Computed values

According to r²SCAN+rVV10, Ga2AsP(100) [zincblende (110)] on AlP(110) has a work of separation W_sep of 2.22 J/m2, a smallest atom-to-atom distance between the two slabs of 2.35 Å and an interface dipole barrier of 0.12 eV.
According to r²SCAN+rVV10 with HSE06 band edges, TiN(001) on a brookite-structured TiO2(110) substrate has an n-SBH of 0.35 eV.
At the HSE06 with r²SCAN's spin-orbit shift level, MoTe2 on GaS shows a calculated bandgap of GaS of 3.297 eV and a calculated bandgap of MoTe2 of 1.367 eV.
At the r²SCAN+rVV10 level, CuAlTe2(110) on Ar(110) shows an ideal work of separation of 0.09 J/m2, a shortest nearest-neighbour distance across the interface of 3.51 Å and a potential step due to the interface dipole of 0.12 eV.
According to r²SCAN+rVV10, Tl(0001) on a TaSi2(0001) substrate has an ideal work of separation of 1.33 J/m2, a work of adhesion (limited to the metal's work of cohesion) of 0.94 J/m2, a wetting angle θ of 0 deg and a vertical distance across the interface of 2.52 Å.
According to HSE06, ZnSiAs2(100)/AlGaAs2(001) [zincblende (100)], coincidence cell 4 (remark: not checked against measurements) has a valence band discontinuity ΔE_v (positive if higher in ZnSiAs2) of 0.12 eV and a conduction band discontinuity ΔE_c (positive if higher in ZnSiAs2) of 0.05 eV.
At the r²SCAN+rVV10 with HSE06 band edges level, the SrHg(110)/In2O3(110) contact (remark: this method failed a lab check: a barrier's change between two metals on one substrate) shows an n-SBH of -0.38 eV and a p-SBH of 2.98 eV.
According to r²SCAN+rVV10 with HSE06 band edges, the SrPd5(11-21)/Si2N2O(110) contact (remark: this method failed a lab check: a barrier's change between two metals on one substrate) has an n-SBH of 4.08 eV and a p-SBH of 2.57 eV.
According to r²SCAN+rVV10, AlN(11-20) on Sr2Sn(100) has an ideal work of separation of 0.92 J/m2, a shortest nearest-neighbour distance across the interface of 2.53 Å and a potential step due to the interface dipole of 1.18 eV.
According to r²SCAN+rVV10 with dielectric-dependent hybrid r²SCAN band edges, MgSiAs2(110)/CuAlSe2(110) (remark: this method missed its lab check) has a valence band discontinuity ΔE_v (positive if higher in MgSiAs2) of 0.09 eV and a conduction band discontinuity ΔE_c (positive if higher in MgSiAs2) of -0.49 eV.
According to r²SCAN+rVV10, V2AlC(10-10) on SrSe(100) (remark: this method failed a lab check: work of separation) has an ideal work of separation of 0.70 J/m2.
According to r²SCAN+rVV10 with HSE06 band edges, P63/mmc MoTe2(0001) on P-3m1 CaZn2P2(0001) has a valence band discontinuity ΔE_v (positive if higher in MoTe2) of -0.57 eV and a conduction band discontinuity ΔE_c (positive if higher in MoTe2) of -0.86 eV.